DFT results

TiIrCoGe (space group I-4m2), (100) surface, 3.8 Å film; r²SCAN; surface energy 2.03 J/m²
AlB2-type TiB2 (space group P6/mmm), Nb substituting for Ti, 4.17% Nb; vdW-DF-C09; density of states within about 0.4 eV of the Fermi level 0.159 states/eV per atom
Cu2GeSSe2 (010) (space group Imm2), slab thickness = 11.5 Å; BLYP; density of states within about 0.2 eV of the Fermi level 0.193 states/eV per atom
TiZrSiGe (space group Pm); r²SCAN; lattice constant a 5.238 Å; lattice constant b 3.708 Å; lattice constant c 7.415 Å; density 5.910 g/cm³; mean distance to the nearest neighbour 2.573 Å; β of the conventional cell 110.6 °
Ni2Al2Co2TaTi (space group Cm); MACE-MPA-0 (machine-learned potential); formation energy -0.32 eV per atom
Nb3Ta3AsP5 (space group P1), neutral V_Ta (next to 4 As and 2 P), 48 atoms per supercell, pure elements as reference; HSE (remark: doubtful: it includes the strain energy of another functional's geometry); formation energy 4.12 eV
CoLaC (space group P42/mmc), neutral V_C, 24-atom host supercell; r2SCAN+rVV10; spin polarisation near the Fermi level -32.77 %; net spin moment of the cell 7.632 μB; largest spin moment on one atom 1.584 μB
CdHgZnS3 (space group P21), (100) surface, 6.0 Å film; BEEF-vdW; ionization potential 6.11 eV